Computed values

## LiCoAs (P4/nmm, no. 129)
MACE-MPA-0 (machine-learned potential) results
volume: 14.7 A^3/atom